iodine monochloride [Cmcm] by PET-OMat-S+D3(BJ) (machine-learned potential) (remark: doubtful: it relaxed to a cell whose proportions differ from the given one's by over 8%; without LO-TO splitting) => ω_max(Γ) 253 cm-1
Ge2BiSbTe5 [Cm] by MACE-MPA-0 (machine-learned potential) (remark: without LO-TO splitting) => ω_max(Γ) 157 cm-1